First-principles data

Calculations on a wurtzite GaN (101̄0) slab model (space group P63mc, 6 cation layers, no substrate) (2×1 slab model with a 33 Å² cross section, 2 H₂O added to each of its two faces) with LDA on r2SCAN+rVV10 geometries (remark: not checked against measurements) yield a total energy minus the energies of bulk wurtzite (B4, P63mc) and isolated H₂O at 0 K of -113.4 meV per cation.